low-density a-InGaZnO4 (ρ = 4.75 g/cm³), O atom (bonded to 1 Ga and 3 Zn; 2.97 Å from the defect) at an O vacancy (charge +2; the missing O was bonded to 1 In, 1 Ga and 1 Zn; nearest metals In at 2.3 Å, Zn at 2.4 Å, Ga at 2.7 Å, Zn at 2.9 Å and Zn at 3.5 Å) by r²SCAN (remark: such values missed their lab check; a learned potential made the glass; includes a lasting rearrangement of the glass) → ¹⁷O quadrupole coupling constant (C_Q) -1.66 MHz, η (EFG) 0.25
(101) face of alpha-cristobalite SiO2 carrying 4.9 hydroxyls per square nanometre as single silanols, surface O atom (bonded to H and Si, and to Ga of the adsorbate; donating an H bond to O; 0.1 Å below the adsorbate-free surface's top heavy atom) beside the adsorbed product of the step O-H* + GaMe3 → O-GaMe2* + CH4, coverage 0.61 × 10¹⁴ cm⁻² by PBEsol ΔSCF on r2SCAN+rVV10 geometries (remark: its lab check passed, but had no case like this; the product may have lower forms) → O 1s binding energy (referenced to the vacuum level of the adsorbate-free surface, calibrated to one measured line) 539.06 eV, XPS chemical shift of O 1s from the substrate component 1.11 eV
CCHCCHCHCC on O/Ru(0001) at an O precoverage of 7.9 atoms/nm², 1.02 nm² surface supercell by rev-vdW-DF2 → Bader charge on the adsorbate (net) -1.12 e, change in work function due to adsorption -0.80 eV, maximum harmonic vibrational wavenumber of the adsorbate 3039 1/cm
a-HfO2 with an OH site density of 6.7 sites/nm², reaction C2H2N3* + H* → triazole at a full inhibitor layer of 1,2,4-triazole (bound by triazole + OH* → C2H2N3* + H2O; 4.2 per nm²), 1.19 nm² surface unit cell by transition-state theory on rev-vdW-DF2//r2SCAN+rVV10 (remark: r2SCAN+rVV10 missed its lab check on layers' densities and losses; one patch of a glass that a learned potential made; other bonds change too) → Arrhenius activation energy for the forward reaction (250 °C) 0.95 eV, lg(k_forward/s⁻¹) at 250 °C 4.6, base-10 logarithm of the reverse rate coefficient in s⁻¹ at 250 °C 5.4, −k_B d ln k_des/d(1/T) of the gaseous product at 250 °C 1.28 eV, log10(k_des/s⁻¹) of the gaseous product at 250 °C 4.9